Ca$_4$SbAsO (I4mm) was studied in rev-vdW-DF2, where its volume per atom equals 23.9 Å³/atom.

La$_3$BiS$_6$ (P2$_1$/m) (temperature: 900, bands: hse06, carriers: holes, doping: 19) was studied in derived from AMSET without the carriers' screening of phonons (r²SCAN's bands fitted to HSE06's, with spin-orbit coupling), and from the phonons' Boltzmann equation (r²SCAN), where its ZT_max (p-type, T = 900 K, κ$_{ph}$ scaled from 300 K) equals 0.407.

the ordered In$_{0.5}$GaAl$_{0.5}$O$_3$(010) surface (P$\bar{1}$) was studied in r2SCAN, where its IP equals 6.76 eV.

The (100) facet of TaO(PO$_4$) (Pnma) was studied in r2SCAN, where its IP equals 9.06 eV.

Within r²SCAN+rVV10, Hf$_3$O$_3$N$_2$ (Cmcm) is found to have a volume per atom of 13.8 Å³/atom.

SrCaZn (Pnma) (spin-orbit: if heavy) was studied in r2SCAN, where its smallest principal value of the phonon-limited resistivity tensor at room temperature equals 34.28 μΩ·cm, its maximum-to-minimum directional resistivity ratio equals 1.61, its electrical resistivity due to phonon scattering at 77 K in the Ziman approximation, using r2SCAN with any correction for spin-orbit interaction equals 9.40 μΩ·cm, its d ln ρ$_e$-ph/dT at room temperature (r2SCAN, SOC-corrected where applicable) equals 0.343 % per K, its electron transport relaxation time τ$_{tr}$ at room temperature (Drude model, r2SCAN, incl. any SOC correction) equals 10.6 fs and its bare plasma frequency from the r2SCAN functional, after any correction for spin-orbit effects equals 3.24 eV.

Within HSE06+D3, AlSe (R3m) is found to have a HSE06 maximum zone-center phonon frequency without the non-analytical term correction of 479 cm^-1, a HSE06-calculated scattering efficiency S of the strongest Raman band above 50 cm⁻¹ of 2637.1 10⁻⁹ per cm and steradian, an integrated intensity of the strongest Raman mode normalized to the total spectral area, calculated with HSE06 of 78 %, a HSE06 Raman efficiency summed over all non-longitudinal modes above 50 cm⁻¹ of 3399.8 10⁻⁹ per cm and steradian and an ω of the strongest Raman mode in HSE06 of 143 cm^-1.

NaZr3Te6 (P-31m) was studied in r2SCAN, where its shear modulus G equals 15 GPa and its Young's modulus of elasticity equals 36 GPa.

Rh$_2$Sn$_3$S$_3$ (R$\bar{3}$) was studied in HSE06, where its theoretical energy gap equals 1.00 eV.

When HgS (P3221) is measured, the band gap is 2.0 eV (hexagonal, 300 K). alpha-HgS was studied in HSE06+D3, where its theoretical energy gap equals 2.14 eV.

the SnAs$_4$O$_{12}$(101) surface (Pbcn) was studied in r2SCAN, where its γ$_{surf}$ equals 0.72 J m⁻².

Al$_4$GeO$_7$ (Pmn2$_1$) was studied in r2SCAN, where its shear modulus G equals 34 GPa and its Young's modulus of elasticity equals 85 GPa.

When PtSe2 (P-3m1) is measured, the thermal conductivity is 39.3 W/(m K) (in the basal plane, 119 nm thick flake, from Eg mode, optothermal Raman). 1T-PtSe$_2$ was studied in Boltzmann equation in r²SCAN+rVV10 (remark: without scattering by electrons), where its lattice thermal conductivity anisotropy ratio κ$_{max}$/κ$_{min}$ at room temperature (BTE, r2SCAN) equals 17.92, its minimum over directions of the lattice thermal conductivity κ$_l$ at room temperature from r2SCAN Boltzmann transport equals 3.02 W/(m·K) and its isotropically averaged lattice contribution to the thermal conductivity at room temperature (vdW-corrected r2SCAN) equals 37.06 W/(m·K).

the CaTi$_2$SnO$_6$(210) surface (Pmn2$_1$) was studied in r2SCAN, where its γ$_{surf}$ equals 0.79 J m⁻².

Li$_2$LaNb$_2$O$_7$ (I4/mmm) was studied in r2SCAN, where its volume per atom equals 12.0 Å³/atom.

Within r²SCAN+DMFT at 600 K with J = 1.1 eV and a fixed double counting, paramagnetic, with an assumed rate for phonons, μ-Nb6Fe7 (R-3m) (j: 1.1, double counting: fixed, bands: r2scan, kelvin: 600) is found to have a paramagnetic-state electrical resistivity at 600 K from dynamical mean-field theory of 84 μΩ·cm.

LiCoN (Pnma) was studied in r2SCAN, where its magnetic moment per atom equals 0.00 μB per atom.

Zr$_2$V$_3$Ni (P6$_3$/mmc) was studied in r2SCAN, where its formation energy from the elements equals -0.12 eV atom⁻¹.

Cu$_2$ZnIn$_2$S$_5$ (Cm) was studied in an independent-particle absorption spectrum (r²SCAN+rVV10, shifted to HSE06's gap), where its theoretical energy of the absorption threshold above the fundamental gap equals 0.09 eV, its birefringence Δn at 589 nm equals 0.181 and its index of refraction at 589 nm equals 2.77.

the Sc$_3$Pt$_2$In$_3$(21$\bar{3}$1) surface (P$\bar{6}$2m) was studied in r2SCAN, where its γ$_{surf}$ equals 1.36 J m⁻².

Ba$_3$Y$_4$O$_9$ (R3) was studied in r2SCAN, where its shear modulus G equals 50 GPa and its Young's modulus of elasticity equals 129 GPa.

K2NiF4-type Ba2RuO4 (I4/mmm) was studied in vdW-DF-cx, where its formation energy from the elements equals -2.22 eV atom⁻¹.

Within r²SCAN+rVV10, Rb2MoO4 (C2/m) is found to have a shear modulus G of 10 GPa and a Young's modulus of elasticity of 28 GPa.

Within Boltzmann equation in r²SCAN, ZrSnO$_4$ (Cmmm) is found to have a coherence fraction κ$_C$/(κ$_P$ + κ$_C$) at room temperature from r2SCAN BTE calculations of 1.00 %, a lattice thermal conductivity anisotropy ratio κ$_{max}$/κ$_{min}$ at room temperature (BTE, r2SCAN) of 1.62, a minimum over directions of the lattice thermal conductivity κ$_l$ at room temperature from r2SCAN Boltzmann transport of 24.21 W/(m·K), a ⟨Γ/ω⟩ (phonon BTE, r2SCAN, 300 K) of 1.30 % and a directionally averaged lattice thermal conductivity κ$_L$ at room temperature from the r2SCAN phonon BTE of 29.75 W/(m·K).